DD-RSH-CAM predicts that a vanadium dopant on a zirconium site in ZrSiO₄ (I4₁/amd, no. 141) has a distance between V and its nearest neighbor O in the -2 charge state of 2.16 Å, a displacement of V from the lattice site in charge state -2 of 0.30 Å, a distance between V and its nearest neighbor O in the -3 charge state of 2.15 Å and a displacement of V from the lattice site in charge state -3 of 0.30 Å.